Computed values

Task: estimate the r2SCAN+rVV10 result for Mo(110) [Im$\bar{3}$m] with a SrF$_2$(111) [Fm$\bar{3}$m] overlayer (remark: an idealized interface; this method failed its lab check).
Answer: clamped-ion inverse interface capacitance -0.7 m²/F and excess equivalent oxide thickness Δt$_{eq}$ at fixed ionic positions -0.2 Å

Task: estimate the r2SCAN+rVV10 with HSE06 band edges result for a CaSnO$_3$(01$\bar{1}$2) [R$\bar{3}$]/Al$_2$O$_3$(100) [C2/m] heterostructure.
Answer: band offset VBM(film) − VBM(substrate) -0.43 eV and band offset CBM(film) − CBM(substrate) -2.26 eV

Q: What does r2SCAN+rVV10 with HSE06 band edges give for a PtO$_2$(110) [Pnnm]/Ca$_2$SnO$_4$(101) [Pbam] heterostructure?
A: The band offset VBM(film) − VBM(substrate) is -0.09 eV and the band offset CBM(film) − CBM(substrate) is -2.45 eV.

Task: estimate the r2SCAN+rVV10 result for Ta-ended Ta$_2$N(10$\bar{1}$1) (ε-Fe2N structure) with a RuAl(110) overlayer.
Answer: film–substrate separation 1.75 Å

Q: What does r2SCAN with HSE06 band edges give for the NiSb$_2$/AlN(000$\bar{1}$) interface (remark: this method failed its lab check)?
A: The Schottky barrier Φ$_n$ is 3.15 eV and the Schottky barrier Φ$_p$ is 2.46 eV.

Task: estimate the r2SCAN+rVV10 result for NbFeSb(110) [F$\bar{4}$3m] with a Cu$_2$SiS$_3$(010) [Cc] overlayer.
Answer: separation work 1.94 J/m2, minimum interfacial distance 2.19 Å and dipole-induced potential shift at the interface 1.05 eV

Task: estimate the r2SCAN+rVV10 with HSE06 band edges result for Na(111) [Im$\bar{3}$m] on MoSe$_2$(0001) [P6$_3$/mmc] (remark: this method failed a lab check: a barrier's change between two metals on one substrate).
Answer: Schottky barrier Φ$_n$ 0.38 eV and Schottky barrier Φ$_p$ 1.02 eV

Q: What does r2SCAN with HSE06 band edges give for the K/Ga$_2$AsSb(001) interface (remark: this method failed a lab check: a barrier's change between two contacts on one III–V crystal; this method failed a lab check: a barrier's change between two nitrides or other such compounds on Si or Ge)?
A: The Schottky barrier Φ$_n$ is -0.21 eV and the Schottky barrier Φ$_p$ is 0.62 eV.